Computed values

[PBEsol] LiFeP in No. 129, Cl-on-P substitution (ClP), substituted fraction x = 1/8: energy of substitution = 1.54 eV